Computed values

4H-SiC, Cl_C-Ti_Si pair, 4H polytype, charge +2, spin 1/2, on the quasi-cubic site of C and the quasi-cubic site of Si, about Cs symmetry, nucleus: C with 3 Si at 1.82 to 1.85 Å and 1 Ti at 2.03 Å, 2.03 Å from the atom with the most spin, mean of 2 alike; r2SCAN on HSE06 geometries; net spin within the atom's Voronoi cell 0.029 electrons
baddeleyite-type HfO₂, S_O-Cuᵢ pair, charge +2, spin 1/2, on the O site with 3 Hf at a mean 2.08 Å, about C1 symmetry, nucleus: Hf with 7 O at 2.06 to 2.21 Å and 1 Cu at 2.61 Å, 2.61 Å from the atom with the most spin; PBEsol on HSE06 geometries; net spin within the atom's Voronoi cell -0.004 electrons